DFT results

DFT (PBEsol) gives LaSeS [Cm] a static permittivity of 16.
DFT (PBEsol) predicts that ThLi2K2O4 [C2/m] has a static permittivity of 10.
DFT (PBEsol) gives ordered GaSe0.75S1.25 [P1] (remark: doubtful) a static permittivity of 13.
DFT (PBEsol) predicts that SnAlAgS4 [I-4] (on the lattice of AgAlSnSe4) has a static permittivity of 10.
DFT (PBEsol) gives BiYO2S [P3m1] a static permittivity of 27.
DFT (PBEsol) gives Ba2SH2 [P-3m1] (at 6 GPa) a static permittivity of 10.
DFT (r2SCAN) predicts that TlAlK2I6 [R3] has a static permittivity of 11.
DFT (r2SCAN) gives ZnCdMg2Se4 [P-4m2] (+2% biaxial strain in the (110) plane) a static permittivity of 8.
DFT (PBEsol) gives NaLaLiInCl6 [R3] a static permittivity of 12.
DFT (r2SCAN) gives MgAs2O6 [C2/m] a static permittivity of 20.
DFT (r2SCAN) gives BeK2GeTe4 [I-4] (+1% biaxial strain in the (001) plane) a static permittivity of 12.
DFT (PBEsol) gives ZrBi2CaO6 [R3] (at 4.5 GPa) a static permittivity of 34.
DFT (r2SCAN) predicts that mercury(II) molybdate (HgMoO4) [C2/c] (+2.4% biaxial strain in the (100) plane, other dimensions held) has a static permittivity of 11.
DFT (r2SCAN) gives CdZn2MgS3Se [Cm] a static permittivity of 8.
As measured, SrSnO3 (perovskite, Pnma) has a static permittivity of 18 (ceramic, 293 K, at 1 MHz). DFT (r2SCAN) predicts that strontium stannate (SrSnO3) [Cmcm] has a static permittivity of 12.
BLYP gives LiBSe2 [I-42d] (at 3 GPa) a static permittivity of 8.
DFT (PBEsol) predicts that Mg5CaSe6 [C2/m] (+1% biaxial strain in the (100) plane, other dimensions held) has a static permittivity of 19.
In experiments on unstrained GaN (zincblende, F-43m), the static permittivity is 9.4 (300 K). DFT (PBEsol) gives zincblende gallium(III) nitride (+2.4% biaxial strain in the (110) plane) a static permittivity of 11.
DFT (r2SCAN) gives Na6OTe2 [Fm-3m] a static permittivity of 13.
DFT (PBEsol) predicts that MgCaK2P2 [P-4m2] has a static permittivity of 13.
As measured, CaMoO4 (I41/a) has a static permittivity of 10.79. DFT (r2SCAN) gives calcium molybdate (CaMoO4) [P2/c] a static permittivity of 12.
r2SCAN+D4 gives AlZn2AgS2O2 [Fmm2] (remark: doubtful) a static permittivity of 10.
r2SCAN+D4 predicts that Na2KH3F6 [C2/m] has a static permittivity of 6.
r2SCAN+D4 gives chalcopyrite lithium selenogallate a static permittivity of 8.
r2SCAN+D4 predicts that SrCu2O2 [I41/amd] has a static permittivity of 13.
DFT (PBEsol) gives K2CaPbBr6 [R3] a static permittivity of 9.
DFT (PBEsol) gives LiNa2BrI2 [Cmcm] a static permittivity of 13.
DFT (PBEsol) predicts that Mg4ZnSe5 [R-3m] has a static permittivity of 25.
DFT (PBEsol) gives RuTaLiGe [F-43m] a static permittivity of 37.
DFT (PBEsol) gives aluminum tetraoxycarbide (Al4CO4) [Cmc2_1] (+2% uniaxial strain along [010]) a static permittivity of 6.
DFT (r2SCAN) gives CaRaBaSeO6 [F-43m] (on the lattice of BaRaCaTeO6) a static permittivity of 21.
DFT (r2SCAN) gives CdNa2Cl4 [Cmmm] a static permittivity of 5.